trigonal boria-type B2O3(01−11)–Ru(0001) interface | r²SCAN+rVV10 (remark: this method failed a lab check: a work of adhesion's change between two substrates) | work of separation W_sep 0.650 J m⁻² | work of adhesion (lesser of the work of separation and twice the metal surface energy) 0.650 J m⁻² | contact angle 143 °
I41/amd Sn(100) on Fm-3m TaN(100), fit 2 | r²SCAN+rVV10 | work of separation W_sep 1.45 J m⁻² | shortest nearest-neighbour distance across the interface 2.95 Å | contact potential difference Φ(film) − Φ(substrate) 1.03 eV